Computed values

With DFT (r2SCAN), we obtain for NiAl₇Ru₈O₃₂ (space group P1̄) a net spin moment of 0.00 μB per atom. With DFT (PBEsol), we obtain for the (201) surface of Sc3Se2S2 (space group C2/m) a surface energy of 0.59 J m⁻². Calculations on a (010) slab of SrNb₂O₄ (space group Pbcm) with HSE06, as a correction to r²SCAN yield an E_vac − E_C (HSE06) of 0.25 eV and an ionization energy I from DFT-HSE06 of 2.12 eV. With DFT (r2SCAN), we obtain for MoAl₂ (space group P6₂22) a mass density of 5.46 g/cm³, a formation energy ΔE_cp relative to the most competing phases of 186 meV/atom, a crystal binding energy relative to isolated atoms of 4.44 eV atom⁻¹ and a DOS(E_F) of 0.64 per eV per atom. With DFT (r2SCAN), we obtain for L10 CuAu (space group P4/mmm) a mass density of 14.89 g/cm³, a formation energy ΔE_cp relative to the most competing phases of -7 meV/atom, a crystal binding energy relative to isolated atoms of 3.71 eV atom⁻¹ and a DOS(E_F) of 0.28 per eV per atom. As measured, CuAu (tetra-auricupride, P4/mmm) has a density of 15.03 g/cm³. With r²SCAN+rVV10, we obtain for Ag₂GaSe₃ (space group Cc) an E_f of -0.31 eV atom⁻¹. Calculations on a (213) slab of LiSc₄Pt₃ (space group I4/mmm) with DFT (r2SCAN) yield a work function φ of 3.18 eV. Calculations on the (10-10) surface of Ba3Rh(CN)3 (space group P63/m) with DFT (r2SCAN) yield an ionization potential of 1.81 eV. Calculations on a (100) slab of Pr₃Si₂ (space group P4/mbm) with DFT (r2SCAN) yield a surface energy of 1.01 J m⁻². With DFT (r2SCAN), we obtain for Er₅Rh₂O₁₂ (space group C2/m) a mass density of 8.52 g/cm³, a formation energy ΔE_cp relative to the most competing phases of 4 meV/atom and a DOS(E_F) of 0.23 per eV per atom. With DFT (r2SCAN), we obtain for Zr2SbN2 (space group P63/mmc) a mass density of 6.53 g/cm³, a formation energy ΔE_cp relative to the most competing phases of 102 meV/atom, a crystal binding energy relative to isolated atoms of 6.15 eV atom⁻¹ and a DOS(E_F) of 0.28 per eV per atom. With DFT (r2SCAN), we obtain for a (131) slab of lithium metaplumbate (Li₂PbO₃) (space group C2/c) a surface energy of 0.72 J m⁻². Calculations on K₃GaV₂O₈ (space group P3̄m1) with hybrid DFT (HSE06) yield a calculated electronic band gap of 4.98 eV. With DFT (r2SCAN), we obtain for Nb2PdBe3 (space group P63/mmc) an average volume per atom of 12.6 Å³ per atom. Calculations on Na2InAlS4 (space group I-4) with HSE06+D3 yield a net spin moment of 0.00 μB per atom. Calculations on a (001) slab of Mg₂AgAl (space group Cmcm) with RPBE yield a RPBE adsorption energy of H of -0.03 eV.